Calculated properties

r2SCAN-D4//ωB97X-D3(BJ) gives the reaction IrO2Br2(g) + e⁻ → IrOBr2⁺(g) + O(g) + 2e⁻ (remark: not checked against measurements) a thermodynamic energy threshold E_thr at 0 K of 12.80 eV.

ωB97M-V//ωB97X-D3(BJ) gives the gas-phase dissociative ionization e⁻ + AlCl2(StBu) → AlCl2 + StBu⁺ (rearranged) + 2 e⁻ (remark: not checked against measurements) a thermodynamic energy threshold E_thr at 0 K of 10.20 eV.

PBE0-D3(BJ)//ωB97X-D3(BJ) predicts that the gas-phase ion-pair formation e⁻ + CNMe → CN⁻ + CH3⁺ + e⁻ (parent molecule: methyl isocyanide) (remark: not checked against measurements) has a thermodynamic energy threshold E_thr at 0 K of 10.47 eV.

B2GP-PLYP-D3(BJ)//ωB97X-D3(BJ) gives the gas-phase ion-pair formation e⁻ + HfPhCl3 → HfCl3⁺ + Ph⁻ + e⁻ (remark: not checked against measurements) a thermodynamic energy threshold E_thr at 0 K of 10.68 eV.